Calculated properties

With optB88-vdW//r2SCAN+rVV10, we obtain for Mo(CO)6 adsorbed on a full inhibitor layer of butyl(dimethylamino)dimethylsilane (bound by SiMe2(nBu)(NMe2) → SiC8H20N* + ½ H2; 2.0 per nm²), less one molecule per cell, on clean Mo(110) (1.54 nm² cell) (remark: not checked against measurements) a molecular adsorption energy (negative if bound) of -0.64 eV.
Calculations on (cyclopentadienyl)tris(dimethylamido)hafnium adsorbed on a full inhibitor layer of pivalic acid (bound by tBuCOOH + OH* → C5H9O2* + H2O; 2.8 per nm²), less one molecule per cell, on amorphous SiO2 surface with an OH density of 4.1 nm⁻² (1.45 nm² cell) with optB88-vdW//r2SCAN+rVV10 (remark: not checked against measurements; one patch of a glass that a learned potential made; the slab has a lower form) yield a molecular adsorption energy (negative if bound) of -1.39 eV.
With optB88-vdW//r2SCAN+rVV10, we obtain for (cyclopentadienyl)tris(dimethylamido)hafnium adsorbed on amorphous Si3N4 functionalized with fluorine at 4.3 atoms/nm² and NH at 4.3 groups/nm² (1.16 nm² cell) (remark: not checked against measurements; one patch of a glass that a learned potential made; the adsorbed molecule has a nearly broken bond; the slab has a lower form) a molecular adsorption energy (negative if bound) of -1.23 eV.
With r2SCAN+rVV10, we obtain for tetrakis(tert-butoxo)hafnium adsorbed on a full inhibitor layer of acetylacetone (enol) (bound by Hacac + OH* → C5H7O2* + H2O; 3.3 per nm²) on amorphous HfO2 with 6.7 OH per nm² (1.19 nm² cell) (remark: not checked against measurements; crowded by its periodic images; one patch of a glass that a learned potential made) a molecular adsorption energy (negative if bound) of -1.02 eV.
Calculations on 1-hexyne adsorbed on TiN (100), bare (1.16 nm² cell) with r2SCAN+rVV10 (remark: not checked against measurements) yield a molecular adsorption energy (negative if bound) of -1.17 eV.
Calculations on 1-octanethiol adsorbed on clean Ru(0001) (1.57 nm² cell) with rev-vdW-DF2//r2SCAN+rVV10 (remark: this method missed its lab check on desorption; crowded by its periodic images) yield a molecular adsorption energy (negative if bound) of -2.24 eV.
Calculations on bis(ethylcyclopentadienyl)ruthenium adsorbed on a full inhibitor layer of bis(dimethylamino)dimethylsilane (bound by SiMe2(NMe2)2 + H* → SiC4H12N* + C2H7N; 2.0 per nm²), less one molecule per cell, on amorphous TiO2 with 4.1 OH per nm² (1.46 nm² cell) with HSE06-D3(BJ)//r2SCAN+rVV10 (remark: not checked against measurements; one patch of a glass that a learned potential made) yield a molecular adsorption energy (negative if bound) of -1.16 eV.
Calculations on bis(tert-butylimido)bis(dimethylamido)molybdenum adsorbed on clean Cu(111) (1.48 nm² cell) with RPBE//r2SCAN+rVV10 (remark: not checked against measurements) yield a molecular adsorption energy (negative if bound) of 1.94 eV.
With r2SCAN+rVV10, we obtain for bis(tert-butylimido)bis(dimethylamido)molybdenum adsorbed on a full inhibitor layer of acetylacetone (enol) (bound by Hacac → C5H7O2* + ½ H2; 2.7 per nm²) on clean W(110) (1.48 nm² cell) (remark: not checked against measurements) a molecular adsorption energy (negative if bound) of -0.90 eV.
With optB88-vdW//r2SCAN+rVV10, we obtain for Mo(C6H6)2 adsorbed on a full inhibitor layer of aniline (bound by aniline + OH* → C6H6N* + H2O; 4.5 per nm²), less one molecule per cell, on amorphous Al2O3 surface with an OH density of 7.2 nm⁻² (1.11 nm² cell) (remark: not checked against measurements; a structure isn't fully relaxed; one patch of a glass that a learned potential made; the slab has a lower form) a molecular adsorption energy (negative if bound) of -0.83 eV.
Calculations on MoCl5 adsorbed on a full inhibitor layer of acetylacetone (enol) (bound by Hacac + OH* → C5H7O2* + H2O; 3.1 per nm²), less one molecule per cell, on amorphous Ta2O5 with 4.7 OH per nm² (1.27 nm² cell) with optB88-vdW//r2SCAN+rVV10 (remark: not checked against measurements; one patch of a glass that a learned potential made; the slab has a lower form) yield a molecular adsorption energy (negative if bound) of -1.54 eV.
Calculations on GeCl4 adsorbed on Si(100)-(2×1):Cl with one Cl per dimer atom (1.18 nm² cell) with optB88-vdW//r2SCAN+rVV10 (remark: not checked against measurements) yield a molecular adsorption energy (negative if bound) of -0.40 eV.